Q: What does r²SCAN+rVV10 give for Br substituting for Te in Ti5Te4 in I4/m (1 in 12) (remark: doubtful: it includes the strain energy of another functional's geometry)?
A: The substitution energy E<sub>sub</sub> is 0.32 eV.

Task: estimate the SG4 result for Mg<sub>Zn</sub> in LiNbO3-type zinc metastannate (1 in every 8 substituted).
Answer: substitution energy E<sub>sub</sub> -2.76 eV

Q: What does hybrid DFT (HSE06) give for Sb<sub>As</sub> (site 2 of 2) in As4 Ge1 S3 Y8 in R-3m (1 in every 8 substituted)?
A: The substitution energy E<sub>sub</sub> is 1.28 eV.

Task: estimate the hybrid DFT (HSE06) result for Mo substituting for Cd in chalcopyrite CdSnP2 in I-42d (1 in 8) (remark: doubtful: it includes the strain energy of another functional's geometry).
Answer: substitution energy E<sub>sub</sub> 1.75 eV

Task: estimate the PET-OMat-S+D3(BJ) (machine-learned potential) result for Sn<sub>Te</sub> in hexagonal cadmium telluride (1 in every 18 substituted).
Answer: substitution energy E<sub>sub</sub> 2.40 eV

Task: estimate the hybrid DFT (HSE06) result for Se<sub>O</sub> (next to 1 Ni and 2 W) in wolframite nickel tungstate (1 in every 16 substituted) (remark: not the ground state).
Answer: substitution energy E<sub>sub</sub> 4.82 eV

Q: What does DFT (r2SCAN) give for Ga<sub>Al</sub> (next to 8 Al and 4 Mo) in Al12 Mo2 Ta1 Ti1 in Fmmm (1 in every 24 substituted)?
A: The substitution energy E<sub>sub</sub> is 0.29 eV.

Task: estimate the DFT-PBEsol result for In<sub>Al</sub> (4-fold site) in Al4 Ca1 Pt1 in P2<sub>1</sub>/m (1 in every 16 substituted).
Answer: substitution energy E<sub>sub</sub> 0.66 eV

Task: estimate the PET-MAD-S 1.6 (machine-learned potential) result for Pt<sub>Sn</sub> in CZTS (Cu<sub>2</sub>ZnSnS<sub>4</sub>) in I-42m (1 in every 4 substituted).
Answer: substitution energy E<sub>sub</sub> 1.81 eV

Q: What does DFT-PBEsol give for Co<sub>Al</sub> in Al6 Ge5 in R-3c (1 in every 24 substituted)?
A: The substitution energy E<sub>sub</sub> is 0.85 eV.

Q: What does hybrid DFT (HSE06) give for As<sub>S</sub> in Cu2 Ge1 S2 Te1 in Imm2 (1 in every 10 substituted)?
A: The substitution energy E<sub>sub</sub> is 1.69 eV.

Q: What does hybrid DFT (HSE06) give for Te<sub>Cl</sub> in Cl1 Lu1 O4 W1 in P-1 (1 in every 4 substituted) (remark: doubtful: it includes the strain energy of another functional's geometry)?
A: The substitution energy E<sub>sub</sub> is 3.27 eV.

Q: What does DFT-PBEsol give for Pb<sub>In</sub> (site 1 of 3) in In3 Sr2 in C2/m (1 in every 18 substituted)?
A: The substitution energy E<sub>sub</sub> is -0.20 eV.

Task: estimate the hybrid DFT (HSE06) result for Cl<sub>O</sub> (site 1 of 3) in As1 F1 Hf1 O4 in C2/m (1 in every 16 substituted).
Answer: substitution energy E<sub>sub</sub> 3.21 eV

Q: What does DFT-PBEsol give for Ti<sub>Sc</sub> in sodium hexafluoroscandate (Na<sub>3</sub>ScF<sub>6</sub>) in P2<sub>1</sub>/c (1 in every 4 substituted)?
A: The substitution energy E<sub>sub</sub> is 2.63 eV.

Q: What does r²SCAN+SOC give for Ba<sub>Sr</sub> in As2 Co1 Ru1 Sr1 in I-4m2 (1 in every 5 substituted)?
A: The substitution energy E<sub>sub</sub> is -0.06 eV.

Task: estimate the DFT (r2SCAN) result for P<sub>O</sub> (next to 2 Cu) in dicalcium cuprate (Ca<sub>2</sub>CuO<sub>3</sub>) in Immm (1 in every 15 substituted).
Answer: substitution energy E<sub>sub</sub> 5.98 eV

Q: What does DFT-PBEsol give for As<sub>Se</sub> (site 1 of 3) in S4 Se3 Zn7 in R3m (1 in every 9 substituted)?
A: The substitution energy E<sub>sub</sub> is 1.92 eV.

Q: What does hybrid DFT (HSE06) give for Pd<sub>Cu</sub> in Cu3 Sn1 in P6<sub>3</sub>/mmc (1 in every 18 substituted) (remark: doubtful)?
A: The substitution energy E<sub>sub</sub> is -0.96 eV.

Q: What does hybrid DFT (HSE06) give for C<sub>B</sub> in iridium monoboride (IrB) in P-6m2 (1 in every 18 substituted)?
A: The substitution energy E<sub>sub</sub> is 2.98 eV.

Q: What does DFT (r2SCAN) give for Ba substituting for Sr in SrCu2B2O6 in I4/mcm (1 in 4) (remark: not the ground state)?
A: The substitution energy E<sub>sub</sub> is 0.20 eV.

Task: estimate the DFT (LDA) result for Y<sub>La</sub> (next to 2 Si and 4 Te) in La5 Si1 Te4 in I4/m (1 in every 20 substituted) (remark: doubtful: it includes the strain energy of another functional's geometry).
Answer: substitution energy E<sub>sub</sub> 0.35 eV

Task: estimate the r²SCAN+D3(BJ)-ATM result for Sb<sub>Ge</sub> in Ge1 Sc2 Si1 V2 in P4mm (1 in every 4 substituted).
Answer: substitution energy E<sub>sub</sub> 0.33 eV

Q: What does DFT (r2SCAN) give for Sn<sub>Ga</sub> in Cs1 Ga1 S3 in P2<sub>1</sub>/c (1 in every 8 substituted)?
A: The substitution energy E<sub>sub</sub> is 2.11 eV.

Task: estimate the r²SCAN+D3(BJ) result for Tl substituting for Si (site 1 of 2) in B3Si in Imma (1 in 16) (remark: doubtful: the cell isn't fully relaxed).
Answer: substitution energy E<sub>sub</sub> 2.85 eV

Q: What does r²SCAN+rVV10 give for Ni<sub>V</sub> in Co3 V1 in Pm-3m (1 in every 8 substituted) (remark: doubtful)?
A: The substitution energy E<sub>sub</sub> is -0.57 eV.

Task: estimate the DFT-PBEsol result for N<sub>Se</sub> in rock-salt lead selenide (1 in every 16 substituted).
Answer: substitution energy E<sub>sub</sub> 3.59 eV

Task: estimate the vdW-DF3-opt2 result for Bi<sub>Se</sub> in Cu1 Ge1 P1 Se1 in R3m (1 in every 13 substituted) (remark: doubtful: it includes the strain energy of another functional's geometry).
Answer: substitution energy E<sub>sub</sub> 1.68 eV

Q: What does OFR2 give for Al<sub>Fe</sub> in Fe1 V3 in Pm-3n (1 in every 8 substituted) (remark: doubtful: it includes the strain energy of another functional's geometry)?
A: The substitution energy E<sub>sub</sub> is 0.02 eV.

Q: What does MS-PBEl give for Bi<sub>Zn</sub> in silver tetraiodozincate (Ag<sub>2</sub>ZnI<sub>4</sub>) in Pmn2<sub>1</sub> (1 in every 4 substituted) (remark: doubtful: it includes the strain energy of another functional's geometry)?
A: The substitution energy E<sub>sub</sub> is 1.89 eV.

Q: What does DFT (r2SCAN) give for Ga<sub>In</sub> in Fe7 In1 N2 in Fm-3m (1 in every 4 substituted)?
A: The substitution energy E<sub>sub</sub> is -0.65 eV.

Q: What does optB88-vdW give for Hf<sub>Ga</sub> (site 1 of 2) in 2H epsilon-gallium selenide (1 in every 16 substituted) (remark: doubtful: it includes the strain energy of another functional's geometry)?
A: The substitution energy E<sub>sub</sub> is 0.72 eV.